First-principles data

Formula & Case & Theory & Remark & Soft-mode frequency along a [cm-1] & Soft-mode frequency along b [cm-1] & Soft-mode frequency along c [cm-1] & Soft-mode share of the ionic permittivity along a & Soft-mode share of the ionic permittivity along b & Soft-mode share of the ionic permittivity along c \\
\hline
perovskite SrZrO3 with 1 Bi and 1 Li both substituting for Sr per 8 formula units & lowest-energy configuration found, zero stress, space group Pm, pseudocubic axes with a ≤ b ≤ c & LDA & the same calculation in r2SCAN+rVV10 missed its lab check; the cell is polar, so this may be a frozen ferroelectric's response & 63 & 104 & 65 & 0.11 & 0.10 & 0.20 \\
rocksalt MgO with 1 substitutional Hf_Mg and 1 V_Mg per 16 f.u. & lowest-energy configuration found, zero stress, space group I4/mmm, pseudocubic axes with a ≤ b ≤ c & LDA & the same calculation in r2SCAN+rVV10 missed its lab check & 265 & 265 & 288 & 0.15 & 0.15 & 0.41 \\
BaZrO3 in the perovskite structure with 1 In and 1 F substituting for Zr and O, respectively, per 8 f.u. & lowest-energy configuration found, zero stress, space group Pm, pseudocubic axes with a ≤ b ≤ c & GGA-PBEsol & the same calculation in r2SCAN+rVV10 missed its lab check; the cell is polar, so this may be a frozen ferroelectric's response; its symmetry isn't settled & 108 & 120 & 98 & 0.43 & 0.20 & 0.48 \\
a (001) superlattice of anatase TiO2 and HfO2 & 2 and 1 cation planes in turn, stress-free, space group C2/c, the ideal anatase cell's axes a ≤ b & r²SCAN+rVV10 & this method missed its lab check & 225 & 225 & 141 & 0.18 & 0.18 & 0.12 \\
(B + F)-doped rutile TiO2 (16-f.u. cell, 1 Ti replaced with B, 1 O replaced with F) & lowest-energy configuration in the search, zero-stress geometry, symmetry P1, a ≤ b along the parent rutile axes & GGA-PBEsol & the same calculation in r2SCAN+rVV10 missed its lab check; the rutile cell can't hold a distortion that may lower it; the cell is polar, so this may be a frozen ferroelectric's response; undoped rutile TiO2 comes out much too soft & 75 & 79 & 68 & 0.20 & 0.21 & 0.36 \\
perovskite CaTiO3 with 1 W for Ti and 1 Ca vacancy in 8 formula units & lowest arrangement found, stress-free, space group P1, pseudocubic axes a ≤ b ≤ c & r²SCAN+rVV10 & this method missed its lab check; the perovskite cell's tilts and polarity may come from its cation order; the cell is polar, so this may be a frozen ferroelectric's response & 127 & 87 & 80 & 0.17 & 0.24 & 0.28 \\
32-formula-unit anatase TiO2 cell containing 2 Al_Ti and 1 oxygen vacancy (V_O) & lowest-energy configuration found, relaxed to zero stress, space group C2/m, parent anatase axes with a ≤ b & r²SCAN+rVV10 & this method missed its lab check & 234 & 239 & 338 & 0.10 & 0.11 & 0.16 \\
(001)-stacked superlattice of perovskite-structured SrZrO3 and BaZrO3 & repeat unit of 1 then 1 cation planes, zero applied stress, space group P21/m, axes a ≤ b of the pseudocubic cell & r²SCAN+rVV10 & this method missed its lab check; its symmetry isn't settled & 128 & 103 & 103 & 0.39 & 0.20 & 0.23 \\